First-principles data

| formula | symmetry | experiment | functional | result |
|---|---|---|---|---|
| ReLiO2F4 | P-421m, tetragonal | - | r2SCAN+rVV10 | density 5.29 g/cm3; energy relative to the most stable decomposition products -31 meV atom⁻¹; atomization energy per atom 4.81 eV per atom |
| CrTeBr | P3m1 | - | r2SCAN+rVV10 | density 5.40 g/cm3; energy relative to the most stable decomposition products -8 meV atom⁻¹; atomization energy per atom 3.32 eV per atom |
| CuCaK2F6 | P4/mmm, tetragonal | - | r²SCAN | density 3.27 g/cm3; energy relative to the most stable decomposition products 48 meV atom⁻¹; atomization energy per atom 4.31 eV per atom |
| bismuth dioxide | P42/mnm, tetragonal | - | r²SCAN | density 8.70 g/cm3; energy relative to the most stable decomposition products 96 meV atom⁻¹; atomization energy per atom 3.66 eV per atom; density of states at the Fermi energy 0.35 per eV per atom |
| Bi4Tl3O12 | R3, rhombohedral | - | r²SCAN | density 9.73 g/cm3; energy relative to the most stable decomposition products 39 meV atom⁻¹; atomization energy per atom 3.57 eV per atom; density of states at the Fermi energy 0.24 per eV per atom |
| TcRb2OF4 | P4/mmm, tetragonal | - | r²SCAN | density 3.95 g/cm3; atomization energy per atom 4.38 eV per atom |
| Nb2SnNa3N5 | R3m, rhombohedral | - | r²SCAN | density 5.07 g/cm3; atomization energy per atom 4.67 eV per atom |
| CsKSrBr4 | Imma | - | r²SCAN | density 2.96 g/cm3; energy relative to the most stable decomposition products 56 meV atom⁻¹; atomization energy per atom 3.39 eV per atom |
| PbCdCa2 | Fm-3m, cubic | - | r²SCAN | density 5.79 g/cm3; energy relative to the most stable decomposition products -8 meV atom⁻¹; atomization energy per atom 2.60 eV per atom; density of states at the Fermi energy 0.21 per eV per atom |
| IrInFeO6 | P3, trigonal | - | r2SCAN+U | density 7.48 g/cm3; energy relative to the most stable decomposition products 97 meV atom⁻¹ |
| CoCsO2 | C2/c, monoclinic | - | r2SCAN+U | density 4.56 g/cm3; energy relative to the most stable decomposition products 97 meV atom⁻¹ |
| V2CrAsSe2 | Cmcm, orthorhombic | - | r²SCAN | density 6.01 g/cm3; energy relative to the most stable decomposition products 46 meV atom⁻¹; atomization energy per atom 4.25 eV per atom; density of states at the Fermi energy 0.07 per eV per atom |
| CuNi4O8 | R-3m | - | r2SCAN+U | density 5.33 g/cm3; density of states at the Fermi energy 0.30 per eV per atom |
| AuTeI | P21/c, monoclinic | - | r2SCAN+rVV10 | density 7.62 g/cm3; energy relative to the most stable decomposition products -28 meV atom⁻¹; atomization energy per atom 2.72 eV per atom |
| GaNi3Mg2O8 | R3m, rhombohedral | - | r²SCAN | density 5.09 g/cm3; atomization energy per atom 4.87 eV per atom |
| Li3B | Fm-3m, cubic | - | PBE | density 1.17 g/cm3; energy relative to the most stable decomposition products 446 meV atom⁻¹; atomization energy per atom 2.40 eV per atom; density of states at the Fermi energy 0.42 per eV per atom |
| Ta4FeP | I422 | Ta4FeP (Nb4CoSi type, P4/mcc): density 14.45 g/cm³ (X-ray density, X-ray diffraction) | r²SCAN | density 14.39 g/cm3; atomization energy per atom 7.15 eV per atom; density of states at the Fermi energy 0.367 per eV per atom |
| MgTm2O4 | Fd-3m, cubic | - | r²SCAN | density 7.41 g/cm3; energy relative to the most stable decomposition products 154 meV atom⁻¹ |
| Li5Ge | P-3m1 | - | r²SCAN | density 1.86 g/cm3; energy relative to the most stable decomposition products 27 meV atom⁻¹; atomization energy per atom 2.22 eV per atom; density of states at the Fermi energy 0.40 per eV per atom |
| chromium(II) bromide | Pnnm, orthorhombic | CrBr2 (monoclinic, C2/m): density 4.356 g/cm³ (directly observed density) | r2SCAN+U+rVV10 | density 4.38 g/cm3 |
| silver ferrite | Pna21, orthorhombic | AgFeO2 (delafossite, R-3m): density 6.39 g/cm³ (single crystal, Berman balance in toluene) | PBE | density 5.77 g/cm3; atomization energy per atom 4.25 eV per atom |
| Mn3LiO4 | C2/m, monoclinic | - | r2SCAN+U | density 4.86 g/cm3; energy relative to the most stable decomposition products 29 meV atom⁻¹; density of states at the Fermi energy 0.15 per eV per atom |
| Ni3TeO6 | C2 | - | r2SCAN+U | density 5.88 g/cm3; energy relative to the most stable decomposition products 61 meV atom⁻¹ |
| GaPt | Pm-3m, cubic | - | r²SCAN | density 14.82 g/cm3; atomization energy per atom 4.75 eV per atom; density of states at the Fermi energy 0.345 per eV per atom |
| MnMg3Te4 | P-4m2, tetragonal | - | r2SCAN+rVV10 | density 4.04 g/cm3; energy relative to the most stable decomposition products 3 meV atom⁻¹; atomization energy per atom 3.27 eV per atom |
| Se6N2H6 | P-1, triclinic | - | r2SCAN+D4 | density 3.31 g/cm3; energy relative to the most stable decomposition products 69 meV atom⁻¹ |
| bismuth oxyfluoride | R-3m, rhombohedral | BiOF (E0_1 type, P4/nmm): density 9.1 g/cm³ | PBE | density 8.41 g/cm3; energy relative to the most stable decomposition products 8 meV atom⁻¹; atomization energy per atom 4.06 eV per atom |
| PdCuBiO4 | C2/c, monoclinic | - | r2SCAN+rVV10 | density 8.86 g/cm3; atomization energy per atom 4.18 eV per atom; density of states at the Fermi energy 0.284 per eV per atom |
| Cs5S2Cl | P21/c, monoclinic | - | r2SCAN+rVV10 | density 3.99 g/cm3; energy relative to the most stable decomposition products 29 meV atom⁻¹; atomization energy per atom 2.93 eV per atom |
| MoCsCl3 | Cmcm, orthorhombic | - | r2SCAN+U+rVV10 | density 3.77 g/cm3; energy relative to the most stable decomposition products 155 meV atom⁻¹ |
| Ti3La2O9 | Cmmm, orthorhombic | - | r²SCAN | density 5.35 g/cm3; energy relative to the most stable decomposition products 39 meV atom⁻¹; atomization energy per atom 6.93 eV per atom |
| WOF3 | Immm, orthorhombic | - | r2SCAN+rVV10 | density 7.02 g/cm3; energy relative to the most stable decomposition products 107 meV atom⁻¹; atomization energy per atom 5.37 eV per atom; density of states at the Fermi energy 0.26 per eV per atom |